Within r²SCAN, the 237Np Mössbauer spectrum of Cs2Rb3NpO6 [C2/m] is found to have a δ_IS (Np, rel. to NpAl2) of -80 mm/s, a Np quadrupole coupling constant of -11.14 mm/s, a V_zz at the Np nucleus of -5.69 ×10²¹ V/m² and a (V_xx − V_yy)/V_zz at the Np site of 0.08.